Computed values

Formula; Symmetry; Theory; Absorption cross section per unit volume of a small sphere in water from 400 to 700 nm [μm²/μm³]; Absorption cross section per unit volume of a small sphere in water from 700 to 1350 nm [μm²/μm³]
Mo2Ga2Al7; C2/m, monoclinic; DFT (r2SCAN); 8.5; 3.8
Ba4AlSb4; P4_2/nmc, tetragonal; r²SCAN+rVV10; 11; 4.4
LaYPdZn; Amm2; DFT (r2SCAN); 26; 5.8
BaSrAg2Bi2; P-3m1, trigonal; r²SCAN+rVV10; 13; 1.9
BaMg3Rh2; Cmcm, orthorhombic; DFT (r2SCAN); 26; 6.0
Hf3Pt2Al4; C2/m, monoclinic; DFT (r2SCAN); 14; 5.3
Sr2Pd3GaAl4; P-4m2, tetragonal; DFT (r2SCAN); 29; 4.5
Pt2Cu5; C2/c, monoclinic; DFT (r2SCAN); 18; 4.0
BaRuSb2; Cmcm, orthorhombic; r²SCAN+rVV10; 21; 10
ErCo2B2; I4/mmm, tetragonal; DFT (r2SCAN); 20; 6.5
Ti2VAuN; P4/mmm, tetragonal; DFT (r2SCAN); 13; 3.7
Zr2Pd3Zn2; C2/m, monoclinic; DFT (r2SCAN); 17; 5.5
LaPdPO; P4/nmm, tetragonal; DFT (r2SCAN); 12; 17
KCr2O4; P2/m, monoclinic; r²SCAN+U; 1.4; 6.9
Ta2MnCo9; P4/mmm, tetragonal; DFT (r2SCAN); 9.0; 3.5
BaGa3Ge; I4mm, tetragonal; DFT (r2SCAN); 11; 4.2